Simulation summary

With GGA-PBEsol, we obtain for a 2D slab of cadmium chloride (under an in-plane biaxial strain of +0.8%) an ionization energy of 7.95 eV.

Calculations on a sheet of PbO with GGA-PBE yield an ionization energy of 4.67 eV.

With GGA-PBE, we obtain for a 2D slab of WMoS4 an ionization energy of 5.80 eV.

Calculations on a sheet of Pb2SSe with MS2 (remark: doubtful) yield an ionization energy of 4.45 eV.

Calculations on a 2D slab of indium monoselenide with GGA-PBE yield an ionization energy of 5.94 eV.

With GGA-PBEsol, we obtain for a 2D slab of Ge2CO2 an ionization energy of 7.54 eV.

Calculations on a 2D slab of PbBi2Te4 with MS2 yield an ionization energy of 5.44 eV.

Calculations on a 2D slab of HfZrSe4 (uniaxially strained by +1% along a shortest lattice vector) with LDA yield an ionization energy of 5.61 eV.

Calculations on a 2D slab of ZrSSe (lattice parameters set to PtSSe values) with GGA-PBE (remark: doubtful) yield an ionization energy of 5.69 eV.

With HSE, we obtain for a 2D slab of W2S3Se (under an in-plane biaxial strain of +1%) (remark: doubtful) an ionization energy of 6.19 eV.

With GGA-PBEsol, we obtain for a sheet of Pt2SSe3 (remark: doubtful) an ionization energy of 5.65 eV.

Calculations on a sheet of Sb2Se2Te with r²SCAN (remark: doubtful) yield an ionization energy of 5.57 eV.

Calculations on a sheet of SnO (+1% uniaxial strain along a shortest lattice vector) with MS2 yield an ionization energy of 5.79 eV.

Calculations on a 2D slab of ZrPtSe4 with HSE03 yield an ionization energy of 5.51 eV.

Calculations on a sheet of CdBrI (+0.8% biaxial strain in its plane) with r²SCAN (remark: doubtful) yield an ionization energy of 6.93 eV.

With LDA, we obtain for a 2D slab of VReS2Se2 (lattice parameters set to MoReS2Se2 values) (remark: doubtful) an ionization energy of 5.73 eV.

With GGA-PBE, we obtain for a 2D slab of InBiNb2S4Se4 an ionization energy of 5.69 eV.

With HSE, we obtain for a 2D slab of HfZrTe2Se2 (under an in-plane biaxial strain of +0.8%) an ionization energy of 5.07 eV.

Calculations on a 2D slab of MoSSe (uniaxial strain of -0.8% in the sheet plane, transverse to the shortest primitive vector) with HSE06@PBE (remark: doubtful) yield an ionization energy of 6.10 eV.

With GGA-PBEsol, we obtain for a 2D slab of Sb4S3Se3 (under an in-plane biaxial strain of +1%) (remark: doubtful) an ionization energy of 5.53 eV.

Calculations on a 2D slab of WMoSe4 with SCAN yield an ionization energy of 5.39 eV.

Calculations on a 2D slab of W2MoTe2SSe3 (under an in-plane biaxial strain of +0.75%) with GGA-PBE (remark: doubtful) yield an ionization energy of 4.97 eV.

Calculations on a 2D slab of MoSeTe (under an in-plane biaxial strain of +3%) with GGA-PBEsol (remark: doubtful) yield an ionization energy of 5.54 eV.

With GGA-PBEsol, we obtain for a 2D slab of gallium telluride (under an in-plane biaxial strain of -1.2%) an ionization energy of 5.31 eV.